DFT-r2SCAN gives Zn2SnO4 (P4122) doped with 3.1×10^21 cm^-3 Mo on Sn sites (25% substitution) (neutral dopants on a regular lattice, r2SCAN cell of the dopant-free crystal, SOC off) (remark: not checked against measurements) a calculated ⟨E⟩ − E_v of the majority-spin impurity band in the bandgap of 1.79 eV, a calculated minimum energy E_min of the impurity-derived majority-spin gap states (vs. VBM) of 1.63 eV, a calculated upper edge of the majority-spin impurity band in the gap, measured from the valence band maximum of 1.93 eV, an occupation of the spin-up (majority) impurity band in the bandgap of 100 %, a proportion of the impurity-induced majority-spin gap states residing on molybdenum of 73 % and a percentage of the dopant-induced majority-spin band in the gap residing on the atoms next to molybdenum of 16 %.
LAK on r²SCAN geometries gives 3C-SiC (F-43m) with Zn on 1.56% of the C sites (7.6×10²⁰ cm⁻³) (periodic array of neutral dopants, at the undoped r2SCAN lattice, no spin-orbit coupling) (remark: not checked against measurements) a calculated ⟨E⟩ − E_v of the majority-spin impurity band in the bandgap of 1.32 eV, a calculated minimum energy E_min of the impurity-derived majority-spin gap states (vs. VBM) of 0.98 eV, a calculated upper edge of the majority-spin impurity band in the gap, measured from the valence band maximum of 1.56 eV, an occupation of the spin-up (majority) impurity band in the bandgap of 100 %, a proportion of the impurity-induced majority-spin gap states residing on zinc of 29 % and a percentage of the dopant-induced majority-spin band in the gap residing on the atoms next to zinc of 28 %.
HSE06 on r²SCAN geometries gives diamond (Fd-3m) with Al on 1.56% of the C sites (2.8×10²¹ cm⁻³) (periodic array of neutral dopants, at the undoped r2SCAN lattice, no spin-orbit coupling) (remark: not checked against measurements; its carriers are neither clearly free nor bound; the valence band edge is ill-defined) a calculated ⟨E⟩ − E_v of the majority-spin impurity band in the bandgap of 0.12 eV, a calculated minimum energy E_min of the impurity-derived majority-spin gap states (vs. VBM) of -0.23 eV, a calculated upper edge of the majority-spin impurity band in the gap, measured from the valence band maximum of 0.50 eV, an occupation of the spin-up (majority) impurity band in the bandgap of 97 %, a proportion of the impurity-induced majority-spin gap states residing on aluminum of 11 % and a percentage of the dopant-induced majority-spin band in the gap residing on the atoms next to aluminum of 29 %.
DFT-r2SCAN predicts that cubic BN (F-43m) containing 1.3×10²¹ cm⁻³ substitutional Zn on B sites (1.56% site fraction) (without spin-orbit coupling, periodic arrangement of neutral dopant atoms, undoped bulk r2SCAN cell dimensions) (remark: not checked against measurements; its carriers are neither clearly free nor bound; the valence band edge is ill-defined) has a calculated ⟨E⟩ − E_v of the majority-spin impurity band in the bandgap of 0.11 eV, a calculated minimum energy E_min of the impurity-derived majority-spin gap states (vs. VBM) of 0.00 eV, a calculated upper edge of the majority-spin impurity band in the gap, measured from the valence band maximum of 0.24 eV, an occupation of the spin-up (majority) impurity band in the bandgap of 100 %, a proportion of the impurity-induced majority-spin gap states residing on zinc of 14 % and a percentage of the dopant-induced majority-spin band in the gap residing on the atoms next to zinc of 31 %.
HSE06 on r²SCAN geometries gives InGaZnO4 (R3m) with Ce on 11.1% of the Zn sites (1.4×10²¹ cm⁻³) (crystal with Ga and Zn in separate layers, periodic array of neutral dopants, at the undoped r2SCAN lattice, no spin-orbit coupling) (remark: not checked against measurements) a calculated ⟨E⟩ − E_v of the majority-spin impurity band in the bandgap of 2.81 eV, a calculated minimum energy E_min of the impurity-derived majority-spin gap states (vs. VBM) of 2.80 eV, a calculated upper edge of the majority-spin impurity band in the gap, measured from the valence band maximum of 2.81 eV, an occupation of the spin-up (majority) impurity band in the bandgap of 100 %, a proportion of the impurity-induced majority-spin gap states residing on cerium of 98 % and a percentage of the dopant-induced majority-spin band in the gap residing on the atoms next to cerium of 0.0 %.
TASK on r²SCAN geometries predicts that 3C-SiC:Zn (F-43m, [Zn] = 3.0×10²¹ cm⁻³, 6.25% of Si sites) (neutral dopants on a regular lattice, r2SCAN cell of the dopant-free crystal, SOC off) (remark: not checked against measurements; its carriers are neither clearly free nor bound; the valence band edge is ill-defined) has a calculated ⟨E⟩ − E_v of the majority-spin impurity band in the bandgap of 0.16 eV, a calculated minimum energy E_min of the impurity-derived majority-spin gap states (vs. VBM) of -0.12 eV, a calculated upper edge of the majority-spin impurity band in the gap, measured from the valence band maximum of 0.39 eV, an occupation of the spin-up (majority) impurity band in the bandgap of 51 %, a proportion of the impurity-induced majority-spin gap states residing on zinc of 14 % and a percentage of the dopant-induced majority-spin band in the gap residing on the atoms next to zinc of 38 %.
LAK on r²SCAN geometries gives monoclinic Ga2O3 (β phase, C2/m) with a substitutional Pb density of 6.3×10²⁰/cm³ (1.67% of the Ga lattice sites) (charge-neutral periodic doping, site bonded to 6 oxygen atoms, cell fixed to the undoped r2SCAN lattice, dopant site symmetry m, no spin-orbit interaction) (remark: not checked against measurements; another form is close in energy, and other methods may prefer it) a calculated ⟨E⟩ − E_v of the majority-spin impurity band in the bandgap of 2.16 eV, a calculated minimum energy E_min of the impurity-derived majority-spin gap states (vs. VBM) of 2.06 eV, a calculated upper edge of the majority-spin impurity band in the gap, measured from the valence band maximum of 2.18 eV, an occupation of the spin-up (majority) impurity band in the bandgap of 100 %, a proportion of the impurity-induced majority-spin gap states residing on lead of 38 % and a percentage of the dopant-induced majority-spin band in the gap residing on the atoms next to lead of 50 %.
DFT-r2SCAN predicts that AlP:O (F-43m, N_O = 3.8×10²⁰ cm⁻³, 1.56% of P sites) (non-SOC calculation, ordered array of charge-neutral dopants, undoped r2SCAN cell parameters, dopant point group 3m) (remark: not checked against measurements) has a calculated ⟨E⟩ − E_v of the majority-spin impurity band in the bandgap of 1.30 eV, a calculated minimum energy E_min of the impurity-derived majority-spin gap states (vs. VBM) of 1.12 eV, a calculated upper edge of the majority-spin impurity band in the gap, measured from the valence band maximum of 1.35 eV, an occupation of the spin-up (majority) impurity band in the bandgap of 100 %, a proportion of the impurity-induced majority-spin gap states residing on oxygen of 13 % and a percentage of the dopant-induced majority-spin band in the gap residing on the atoms next to oxygen of 35 %.